Formula	Symmetry	System	Functional	Remark	Result
monoclinic HfO2	-	La_Hf–V_O center, charge 0, spin 1/2, on the O site with 3 Hf at a mean 2.08 Å, about C1 symmetry, nucleus: Hf with 7 O at 2.03 to 2.26 Å, 3.52 Å from the atom with the most spin	r²SCAN on HSE06 geometries	-	net spin on the atom (in its Voronoi cell) 0.006 electrons
zinc blende SiGe	F-43m	V_Ge–F_i center, an ordered alloy, charge -1, spin 1, about Cs symmetry, nucleus: Si with 4 Ge at 2.40 Å, 6.09 Å from the atom with the most spin, mean of 2 alike	PBEsol on HSE06 geometries	-	net spin on the atom (in its Voronoi cell) 0.016 electrons
beta-Si3N4	P63/m	Au on Si's site, charge -2, spin 1/2, about C1 symmetry, nucleus: Au with 4 N at 2.04 to 2.16 Å, part of the defect and with the most spin	r²SCAN on HSE06 geometries	-	net spin on the atom (in its Voronoi cell) 0.454 electrons
monoclinic ZrO2	P21/c	V_O–H_i center, charge -2, spin 1/2, on the O site with 4 Zr at a mean 2.21 Å, about C1 symmetry, nucleus: Zr with 6 O at 2.08 to 2.27 Å, 3.44 Å from the atom with the most spin	DFT-HSE06	-	net spin on the atom (in its Voronoi cell) 0.130 electrons; net s spin on the atom (in its PAW sphere) 0.013 electrons; net p spin on the atom (in its PAW sphere) 0.003 electrons; net d spin on the atom (in its PAW sphere) 0.071 electrons
Si	-	C_i, charge -1, spin 1/2, about Cs symmetry, nucleus: C with 3 Si at 1.76 to 1.81 Å, part of the defect, 1.76 Å from the atom with the most spin	r²SCAN on HSE06 geometries	-	net spin on the atom (in its Voronoi cell) 0.017 electrons
α-quartz SiO2	P3221	Re_Si, charge -1, spin 2, about C2 symmetry, nucleus: Si with 4 O at 1.58 to 1.63 Å, 3.18 Å from the atom with the most spin, mean of 2 alike	DFT-HSE06	the ground state is unsure	net spin on the atom (in its Voronoi cell) 0.010 electrons; net s spin on the atom (in its PAW sphere) 0.003 electrons; net p spin on the atom (in its PAW sphere) 0.004 electrons; net d spin on the atom (in its PAW sphere) 0.004 electrons
4H-SiC	-	V_C–V_C center, 4H polytype, charge +1, spin 1/2, on the hexagonal site of C and the quasi-cubic site of C, about Cs symmetry, nucleus: Si with 3 C at 1.87 to 1.91 Å and 1 Si at 2.62 Å, with the most spin, mean of 2 alike	PBEsol on HSE06 geometries	-	net spin on the atom (in its Voronoi cell) 0.205 electrons
orthorhombic Si2N2O	Cmc21	V_N–V_Si center, charge +1, spin 1, about C1 symmetry, nucleus: Si with 2 O at 1.63 to 1.64 Å and 2 N at 1.72 to 1.93 Å, part of the defect, 3.31 Å from the atom with the most spin	r²SCAN on HSE06 geometries	-	net spin on the atom (in its Voronoi cell) 0.015 electrons
GaN	-	Fe_Ga–V_Ga center, charge -3, spin 5/2, about C1 symmetry, nucleus: Fe with 4 N at 1.83 to 2.03 Å, part of the defect and with the most spin	r²SCAN on HSE06 geometries	-	net spin on the atom (in its Voronoi cell) 3.930 electrons
bixbyite In2O3	Ia-3	Cr on In's site, charge +1, spin 1, on the In site with 6 O at a mean 2.19 Å, about C2 symmetry, nucleus: Cr with 6 O at 1.90 to 2.12 Å, part of the defect and with the most spin	DFT-HSE06	-	net spin on the atom (in its Voronoi cell) 2.068 electrons; net s spin on the atom (in its PAW sphere) 0.023 electrons; net p spin on the atom (in its PAW sphere) 0.021 electrons; net d spin on the atom (in its PAW sphere) 2.041 electrons